[derived from AMSET without the carriers' screening of phonons (r2SCAN's bands fitted to HSE06's, with spin-orbit coupling), and from the phonons' Boltzmann equation (r2SCAN+rVV10)] CuCdAuSiTe₄ (#7): peak n-type ZT at 300 K with the calculated lattice thermal conductivity = 0.35
[derived from AMSET without the carriers' screening of phonons (r2SCAN's bands fitted to HSE06's, with spin-orbit coupling), and from the phonons' Boltzmann equation (r2SCAN+rVV10)] ordered Bi₂Se₁.₅S₁.₅ (#26): peak n-type ZT at 300 K with the calculated lattice thermal conductivity = 0.12
[r2SCAN+U] CuPt₂VO₇ (#2): formation enthalpy = -1.19 eV per atom
[Boltzmann equation in r2SCAN+rVV10] K₂MnV₂O₇ (#15): off-diagonal share of the lattice thermal conductivity at 300 K from r2SCAN Boltzmann transport = 40.72 %, average phonon linewidth-to-frequency ratio at 300 K from the Boltzmann transport equation with r2SCAN = 5.38 %
[r2SCAN+rVV10] Ga₂Te₅ (#87): calculated E_P at the smallest direct gap = 1.12 eV
[r²SCAN] Ti₄N₄F (#139): shear modulus of elasticity = 147 GPa, elastic modulus = 369 GPa
[a model fitted to full electron-phonon transport (PBEsol, on bands fitted to HSE06's)] LiHoS2 (P-421m): peak directionally averaged thermoelectric power factor for electrons, predicted by a model fit to full matrix elements = 2.4 μW/(cm K²)
[DD-r2SCANH with spin-orbit coupling] ordered NaBa₀.₇₅Sr₀.₂₅TiTaO₆ (#160): calculated energy band gap = 4.13 eV
[r2SCAN+U] CrGeRuO₆ (#102): shear modulus of elasticity = 110 GPa, elastic modulus = 285 GPa
[r2SCAN+rVV10] ordered K₀.₅Na₀.₅MgHF₂ (#71): volume per atom = 11.8 Å3/atom
[r2SCAN, at 300 K with vibrations] ScMnCo₂ (#225): r2SCAN volume at 300 K including vibrational effects = 13.43 Å3/atom
[r²SCAN] Sn2Ta2O7 (P21): formation enthalpy = -2.40 eV per atom
[r2SCAN, with independent particles] ErScNb₂Ru₄ (#123): extinction coefficient k of the film at 365 nm = 3.39, film n at 365 nm = 3.76
[r²SCAN] Mg₃Ta₃W₂Au₄ (#123): volume per atom = 17.4 Å3/atom
[r2SCAN+U] KNaFeGeO4 (I-4): density = 3.84 g/cc, decomposition energy ΔE_d (compound minus competing phases) = -26 meV per atom
[r²SCAN] ThPtSn (F-43m): B_0 = 117 GPa
[HSE06] NdTeF (#129) (remark: 4f moments left out): magnetization M = 0.00 μB/atom
[Boltzmann equation in PET-MAD, on a structure that the potential relaxed and DFT didn't] ZnGeN₂ (#115), temperature: 300: average κ_L at 300 K (MLIP, BTE) = 71.84 W/(m K), phonon thermal conductivity in the direction of highest conductivity at 300 K from Boltzmann transport calculations with an ML potential = 75.82 W/(m K), smallest eigenvalue of κ_lat (ML potential, phonon BTE, T = 300 K) = 63.90 W/(m K), ratio of largest to smallest principal lattice thermal conductivity at 300 K from the phonon Boltzmann equation with a machine-learnt potential = 1.19, mean lattice contribution to the thermal conductivity at 300 K with all elements monoisotopic (Boltzmann equation, machine-learnt potential) = 85.65 W/(m K), average fractional linewidth Γ/ω at T = 300 K from the phonon BTE with an ML potential = 0.45 %
[r²SCAN] ordered NiGa₀.₅Al₀.₅ (#187), spin-orbit: if heavy: r2SCAN square-wire resistivity ρ (w = 8 nm, T = 300 K, any SOC correction included) = 7.2 μΩ·cm
[r2SCAN+rVV10] ullmannite-type BiIrTe(211) (remark: may be polar): surface energy per unit area = 1.36 J/m^2
[Boltzmann equation in r2SCAN] Ba₂Sn₃O₈ (#12): off-diagonal share of the lattice thermal conductivity at 300 K from r2SCAN Boltzmann transport = 3.40 %, ratio of maximum to minimum directional lattice thermal conductivity at 300 K from the Boltzmann transport equation with the r2SCAN functional = 1.58, smallest principal value of the lattice thermal conductivity tensor at 300 K from the Boltzmann transport equation with r²SCAN = 5.12 W/(m K), r2SCAN average phonon linewidth-to-frequency ratio at 300 K = 1.7 %, lattice thermal conductivity (κ_xx + κ_yy + κ_zz)/3 at 300 K (r2SCAN, BTE) = 6.56 W/(m K)
[G0W0@r2SCAN] GaVO₄ (#2): calculated electronic energy gap E_g in the G0W0 approximation = 3.36 eV
[r²SCAN] Mo2O3N (P21): magnetization M = 0.00 μB/atom
[a learned potential, harmonic, on a structure that the potential relaxed and DFT didn't] Hf2ZrGeO8 (I-42m): lowest Γ-point optical phonon frequency from a machine-learned potential (negative if imaginary) = 95 cm^-1, ML-potential frequency of the top Gamma-point phonon excluding the LO shift = 785 cm^-1, lowest phonon frequency at cell-doubling wavevectors from a machine-learning potential (negative if imaginary) = 39 cm^-1, most negative phonon frequency (MLIP, 0 if no imaginary modes) = 0 cm^-1, upper limit of the phonon spectrum predicted by an ML potential = 866 cm^-1, first moment of the normalised phonon DOS from a machine-learned potential = 400 cm^-1